{"formula": "β-Si3N4(0001) with 6.0 NH2/nm² and 6.0 NH/nm²", "case": "band of the symmetric N-H stretch of NH2 bonded to Si (one mode per cell) at the reacting site after the step Ru(dmbd)(CO)3 → Ru(dmbd)(CO)2* + CO (dmbd = 2,3-dimethylbutadiene), 1.5 nm² supercell", "xc": "rev-vdW-DF2", "remark": "such values missed their lab check in r2SCAN+rVV10; the product may have lower forms", "ω_harm [cm⁻¹]": 3370}
{"formula": "H-terminated Si(110) (apart from the reaction site)", "case": "gain peak (mostly the Ge-H stretch of GeH bonded to Ge and two Si) in the infrared difference spectrum (after less before, reacting groups only, field normal to the surface, 20 cm-1 line width) of the step AsH3(g) → AsH2* + H* (at two bonded surface atoms (bare Ge and bare Ge)), 1.3 nm² supercell", "xc": "r²SCAN+rVV10", "remark": "the product may have lower forms", "ω_harm [cm⁻¹]": 2060}
{"formula": "hydroxylated α-Al2O3(0001) surface with 15.3 bridging OH groups per nm²", "case": "band of the symmetric C-H stretch of CH2 bonded to two C (one mode per cell) at the reacting site after the step Ru(chd)(CO)3 → Ru(chd)(CO)2* + CO (chd = 1,3-cyclohexadiene), 1.4 nm² supercell", "xc": "DFT-PBEsol", "remark": "such values missed their lab check in r2SCAN+rVV10; the product may have lower forms", "ω_harm [cm⁻¹]": 2938}
{"formula": "SiO2(101) (α-cristobalite, 4.9 single silanols/nm²)", "case": "band of the antisymmetric C-H stretch of CH3 bonded to Ga (4 modes per cell) at the reacting site after the step Hf-O-H* + GaMe3 → Hf-O-GaMe2* + CH4 (earlier: HfCl4 binds at O-H and loses Cl as HCl, then H2O replaces the grafted group's Cl with OH, releasing HCl (three times)), 1.6 nm² supercell", "xc": "DFT-PBEsol", "remark": "such values missed their lab check in r2SCAN+rVV10; the product may have lower forms", "intensity-weighted mean harmonic frequency [cm⁻¹]": 3051}